* AuNiAgIn intermetallic (space group F222): HISS cell volume per atom 16.3 Å³/atom
* SrEuIr₄Ge₄ (strontium europium iridium germanide) (space group Cmmm): PBEsol longitudinal wave velocity of the polycrystalline aggregate 4.374 km/s, aggregate shear-wave velocity VS 2.553 km/s, Debye characteristic temperature from elastic data 320.3 K